Calculated properties

r2SCAN run on KAlF4 (P21/c) finished: electronic permittivity = 1.94, lowest optical vibration = 29 cm⁻¹, highest vibration at Γ, with the longitudinal shift = 778 cm⁻¹, polar coupling factor 1/ε∞ − 1/ε0 = 0.414
rev-vdW-DF2 run on MgPt2Te6 (P-3m1) finished: magnetic moment = 0.00 μB/atom
r2SCAN+rVV10 run on CF2Ti2 (R-3m) finished: volume = 11.2 Å³/atom
r2SCAN run on Na2O3Sn2 (R32) finished: electronic permittivity = 5.10, lowest optical vibration = -110 cm⁻¹, highest vibration at Γ, with the longitudinal shift = 718 cm⁻¹
PBEsol run on MgPt2ZnSn2 (P-4m2) finished: volume = 19.9 Å³/atom
PBEsol run on Lu2S4Y (C2/m) finished: density = 6.04 g/cm³, states at Fermi level = 0.24 per eV per atom
r2SCAN, of the electrons alone, at long wavelengths run on KMgO4P (Pna21) finished: birefringence = 0.011, refractive index = 1.514
r2SCAN+rVV10 run on Pb2P2Se6 (R-3) finished: electron effective mass = 0.36 m_e